DFT results

Task: estimate the PBEsol0 result for hexagonal B2NSb (P-6m2).
Answer: calculated E_gap 0.00 eV

Task: estimate the PBE0 result for trigonal CdZn2S3 (P3m1) (+2.4% equibiaxial strain in (0001), other strain components zero).
Answer: calculated E_gap 3.02 eV

Task: estimate the HSE06@PBE result for rhombohedral magnesium metasilicate (R3c) ([0001] axis strained uniaxially by -1.5%).
Answer: calculated E_gap 7.11 eV
In the lab, unstrained MgSiO3 (enstatite, Pbca) shows a band gap of 8.8 eV (300 K, normal-incidence specular reflectance).

Task: estimate the HSE06@PBE result for monoclinic MgCdZn2O4 (Pm) ((001)-plane biaxial strain: -0.8%).
Answer: calculated E_gap 2.26 eV

Q: What does r2SCAN give for WHfSTe3 (P3m1)?
A: The calculated E_gap is 0.00 eV.

Task: estimate the HSE06@PBE result for rhombohedral Mg2HfSiO6 (R3) ([0001] axis strained uniaxially by -1.2%).
Answer: calculated E_gap 6.63 eV

Q: What does r2SCAN give for orthorhombic PdNi6AgIn4 (Pmm2) ((001)-plane biaxial strain: +0.75%)?
A: The calculated E_gap is 0.00 eV.

Task: estimate the r2SCAN result for PdAg3 (I4/mmm).
Answer: calculated E_gap 0.00 eV

Q: What does PBEsol give for NaLiNb2O6 (R3)?
A: The calculated E_gap is 3.21 eV.

Q: What does HSE06@PBE give for trigonal ordered GaTe0.25Se0.75 (P3m1) ([1-100] axis strained uniaxially by -0.75%)?
A: The calculated E_gap is 1.15 eV.

Task: estimate the r2SCAN result for orthorhombic indium vanadate (Cmmm).
Answer: calculated E_gap 0.83 eV

Task: estimate the PBEsol result for Pb2SnTiO6 (P4/mmm).
Answer: calculated E_gap 1.82 eV